When an O vacancy near the interface of orthorhombic Hf0.5Zr0.5O2(100) on amorphous Al2O3 (0.7 Å into the amorphous Al2O3 from interface 1, at a site bonded to 2 Al + 1 Hf) is calculated with HSE06 hybrid DFT (remark: one site in one model; shallow levels aren't counted; a lower structure may be missing), the stable charge state with the Fermi level at the VBM of orthorhombic Hf0.5Zr0.5O2 is 2 e and the favoured charge state with the Fermi level at the conduction band edge of orthorhombic Hf0.5Zr0.5O2 is 0.00 e.